According to r2SCAN, V$_4$Cr$_5$ (I4/mmm) has a shortest V–Cr bond length of 2.53 Å and a minimum Cr–Cr interatomic distance of 2.55 Å.
At the r2SCAN level, Sc$_{11}$Fe$_4$ (Fm$\bar{3}$m) shows a shortest Sc–Fe bond length of 2.60 Å.